{"formula": "bare AlN(10-10)", "case": "surface N atom (bonded to 3 Al, and to Ge of the adsorbate; level with the adsorbate-free surface's top heavy atom) beside reacted GeH4 (split into GeH3 (on N) and H (on Al)), coverage 1.08 per nm²", "xc": "HSE06 ΔSCF on r2SCAN+rVV10 geometries", "remark": "its lab check passed, but had no case like this; other products may be lower", "BE(N 1s) relative to E_vac of the surface prior to adsorption (single-line experimental calibration) [eV]": 402.08, "ΔBE(N 1s) vs. the substrate peak [eV]": 0.96}
{"formula": "Fe_3 cluster on uncovered β-Si3N4(0001)", "case": "no chemical reaction with the support", "xc": "r2SCAN+rVV10", "remark": "this method missed its lab check; an atom lies within the surface; the surface is metastable, as it has a lower form", "energy of the heaped or upright form relative to the flat-lying form [eV]": 1.08}
{"formula": "solid LaCl3", "sg": "P63/m", "case": "etch reaction LaCl3(s) + 2 HNMe2(g) → LaCl(NMe2)2(g) + 2 HCl(g)", "xc": "ωB97M-V//r2SCAN+rVV10", "remark": "only r2SCAN+rVV10 has a lab check's verdict", "net reaction energy per atom removed [eV]": 6.60}
{"formula": "gas-phase formation of B(OCH3)3 and CH4 from B(CH3)(OCH3)2 and CH3OH by protonolysis", "xc": "ωB97X-D3(BJ)", "ΔrS(298 K, 1 bar) [J/(mol K)]": -36.9, "ΔZPE_rxn [kJ mol⁻¹]": -0.7}
{"formula": "ferroelectric lithium tantalate", "case": "interstitial Au", "xc": "HSE", "remark": "the guest may have taken a host atom's site", "nearest-neighbour Au–O distance, charge state +5 [Å]": 1.97, "nearest-neighbour Au–O distance, charge state +4 [Å]": 2.00, "nearest-neighbour Au–O distance, charge state +3 [Å]": 1.96, "nearest-neighbour Au–O distance, charge state +1 [Å]": 2.17, "nearest-neighbour Au–O distance, charge state 0 [Å]": 2.18}
{"formula": "am-Al2O3 with a surface OH concentration of 7.2 per nm²", "case": "C atom (in C8H25N4Zr; bonded to 3 H and N; one of 8 alike) of reacted Zr(NMe2)4 (turned into C8H25N4Zr (with H from the slab, on O)), adsorbed at an areal density of 0.45/nm²", "xc": "r2SCAN ΔSCF on r2SCAN+rVV10 geometries", "remark": "not checked against measurements; one small patch, and a learned potential made the glass; the surface is metastable, as it has a lower form; other products may be lower", "shift in C 1s binding energy from C bonded to 3 H and N in gas-phase Zr(NMe2)4 (mean over 8 atoms) [eV]": -0.55, "initial-state part of the C 1s shift (relative to C bonded to 3 H and N in gaseous Zr(NMe2)4, a mean over 8 such atoms) [eV]": 0.03, "relaxation (final-state) contribution to the C 1s core-level shift relative to C bonded to 3 H and N in gaseous Zr[N(CH3)2]4, mean over 8 such atoms [eV]": -0.58}
{"formula": "post-reaction complex of the gas-phase protolysis ZrF4 + HBr → ZrBrF3 + HF", "case": "spin multiplicity 1", "xc": "PW6B95-D3(BJ)//ωB97X-D3(BJ)", "remark": "not checked against measurements", "relative enthalpy at 298 K (vs. separated reactants) [kJ mol⁻¹]": -10.6}
{"formula": "c-SrTiO3:Ta (Pm-3m) with Ta_Ti on 12.5% of Ti sites, 2.1×10²¹ cm⁻³", "case": "neutral dopants arranged periodically, fixed undoped r2SCAN cell, without spin-orbit interaction", "xc": "HSE06 on r2SCAN geometries", "remark": "not checked against measurements; forms that distort the whole host were lower", "εF − εc for rigid undoped-host bands at matched electron concentration [eV]": 0.242, "Fermi-level DOS of the undoped crystal in the rigid-band approximation (RBA) at the same electron density n [per eV per cm³]": 1.5e+22}
{"formula": "zinc oxide", "case": "pair made of a S-for-O substitution and a Li-for-Zn substitution, most stable configuration of each charge state", "xc": "HSE", "remark": "not checked against measurements", "charge-state +1 relaxation volume, Fermi level pinned to the valence band edge [Å^3]": 11.5, "relaxation volume (charge state +1, electron reservoir at the CBM) [Å^3]": 14.1, "gradient of formation energy against tensile biaxial strain, (001) plane, charge +1, p-type limit (EF at VBM) [meV/%]": -143, "strain derivative of the defect formation energy for uniaxial stress along [100] (tensile strain positive), charge state +1, EF at the VBM, minimum over defect orientations [meV/%]": -48, "maximum strain derivative of the defect formation energy over orientations, uniaxial tension along [100], charge state +1, Fermi level at the VBM [meV/%]": -36}
{"formula": "ferroelectric orthorhombic hafnium oxide", "case": "W-for-Hf substitution, charge -2, spin 1, about C1 symmetry, nucleus: Hf with 7 O at 2.05 to 2.24 Å, 3.39 Å from the atom with the most spin", "xc": "r2SCAN on HSE06 geometries", "remark": "hardly checked against measurements for such a metal; this charge is never the stable one; the electron may be partly the host's own; the isotropic part lacks core polarization", "isotropic component of the ¹⁷⁷Hf hyperfine tensor [MHz]": 13.8, "¹⁷⁷Hf dipolar HFC A_dip (A∥ = A_iso + 2A_dip) [MHz]": -0.33}
{"formula": "the gas-phase dissociative ionization e⁻ + ZnCpMe → ZnMe + Cp⁺ + 2 e⁻", "xc": "CCSD(T)//ωB97X-D3(BJ)", "remark": "not checked against measurements", "thermochemical reaction threshold ΔE(0 K) [eV]": 11.78}
{"formula": "otherwise adsorbate-free InN(11-20) surface", "case": "reaction OH* → O* + H* (decomposition of an adsorbed fragment; the group's H moves to a surface N atom that is three or more bonds from its site, and its O atom bonds to a surface In atom that is two bonds from its site) at two bonded surface atoms (In-OH and N-H), in-plane supercell area 1.40 nm²", "xc": "r2SCAN+rVV10", "remark": "the reference surface relaxed to a lower form", "QTAIM (Bader) charge of the reacting N atom at the transition state [e]": -1.48, "QTAIM (Bader) charge of the reacting In atom at the transition state [e]": 1.58, "QTAIM (Bader) charge of the reacting O atom at the transition state [e]": -1.21, "QTAIM (Bader) charge of the reacting H atom at the transition state [e]": 0.53}
{"formula": "amorphous indium gallium zinc oxide with an atomic ratio of In:Ga:Zn = 1:4:1", "case": "Ga atom (bonded to 6 O at 1.88 to 2.04 Å), non-defective cell, melt-quench realization 3", "xc": "r2SCAN with semicore states", "remark": "such values missed their lab check; a learned potential made the glass; the sign means little, as η is near 1", "⁷¹Ga quadrupolar coupling constant C_Q [MHz]": -11.2}
{"formula": "the gas-phase ligand exchange Mo(CH2CHCH2)Cp(CO)2 + SiH3N(CH3)2 → Mo(N(CH3)2)Cp(CO)2 + SiH3CH2CHCH2", "xc": "transition-state theory with Eckart tunneling on ωB97M-V//ωB97X-D3(BJ)", "remark": "not checked against measurements; a lower saddle may exist", "decadic logarithm of the fraction of reactive collisions in the infinite-pressure limit at 100 °C": -34.2, "decadic logarithm of the fraction of reactive collisions in the infinite-pressure limit at 200 °C": -28.6, "decadic logarithm of the fraction of reactive collisions in the infinite-pressure limit at 300 °C": -24.9, "decadic logarithm of the fraction of reactive collisions in the infinite-pressure limit at 400 °C": -22.3}
{"formula": "Si(100)-(2×1) surface with every dimer terminated by one H per atom, loaded with 5.1 HF/nm²", "case": "removal of one surface atom as SiF4(g), 1.18 nm² slab cell", "xc": "rev-vdW-DF2//r2SCAN+rVV10", "remark": "not checked against measurements; a rebuilt layer, which a real surface needn't reach; an upper bound", "lowest-energy removal cost among the sites examined, any ligands taken off the surface [eV]": 2.52}
{"formula": "SiBrI2 adsorbed on Si-terminated Mo5Si3(110)", "xc": "rev-vdW-DF2", "remark": "this method missed its lab check", "formation energy ΔEf with respect to gaseous HBr, SiH4, HI and H2 [eV]": -3.92}